Simulation summary

- LaNb2O7Rb (space group #74), conduction electrons: r²SCAN+SOC S (900 K, doping 1e+18 cm⁻³) -644 uV/K, S (900 K, doping 1e+19 cm⁻³) -446 uV/K, S (900 K, doping 1e+20 cm⁻³) -248 uV/K, S (900 K, doping 1e+21 cm⁻³) -67 uV/K
- Ba2Cu2HfS5 (space group #12), at 300 K: DFT (r2SCAN) median velocity of phonons carrying heat along the best-conducting direction 1.6 km s⁻¹, median relaxation time of heat-carrying phonons along the highest-κ direction 6.5 ps
- AlBi2NiO6 (space group #146): r²SCAN+U 1D u_rms(Bi) at 298 K 0.071 Å, 1D u_rms(Ni) at 298 K 0.067 Å, 1D u_rms(Al) at 298 K 0.066 Å, 1D u_rms(O) at 298 K 0.080 Å
- CuInS2 (copper indium disulfide) (space group #33): DFT (r2SCAN) S a-axis RMS displacement at 298 K 0.102 Å, rms displacement u_rms of S along [010] at T = 298 K 0.101 Å, r.m.s. amplitude of thermal vibration of S along the c-axis at T = 298 K 0.098 Å
- Heusler Au2InY: PBEsol+SOC energy of the highest-frequency phonon mode 21 meV
- AlF6InSn (space group #8), conduction electrons: HSE06+SOC S (900 K, doping 1e+18 cm⁻³) -716 uV/K, S (900 K, doping 1e+19 cm⁻³) -518 uV/K, S (900 K, doping 1e+20 cm⁻³) -325 uV/K, S (900 K, doping 1e+21 cm⁻³) -157 uV/K
- Cu(C4H4N2)(SCN) (space group P21): r²SCAN+rVV10 shortest C–H distance 1.08 Å, shortest C–N distance 1.17 Å, nearest-neighbour N–N distance 1.34 Å, shortest C–S distance 1.64 Å, shortest Cu–N distance 1.88 Å
- Ba5Er8O21Zn4 (space group #87): DFT (r2SCAN) r.m.s. amplitude of thermal vibration of Ba along the c-axis at T = 298 K 0.078 Å, rms thermal displacement of Ba atoms normal to the c axis at 298 K 0.083 Å, r.m.s. amplitude of thermal vibration of Er along the c-axis at T = 298 K 0.062 Å, rms thermal displacement of Er atoms normal to the c axis at 298 K 0.062 Å, r.m.s. amplitude of thermal vibration of Zn along the c-axis at T = 298 K 0.073 Å, rms thermal displacement of Zn atoms normal to the c axis at 298 K 0.072 Å